When the (Be_Ga + S_O) complex in monoclinic Ga₂O₃ (charge 0, spin 1/2, on the Ga site with 4 O at a mean 1.84 Å and the O site with 3 Ga at a mean 1.91 Å, about Cs symmetry, nucleus: S with 1 Be at 2.17 Å and 2 Ga at 2.32 Å, part of the defect and with the most spin) is calculated with r2SCAN on HSE06 geometries (remark: this charge is never the stable one; the isotropic part lacks core polarization), the A_iso(³³S) is 48.8 MHz and the anisotropic ³³S hyperfine parameter b (A∥ = a + 2b) is 69.4 MHz.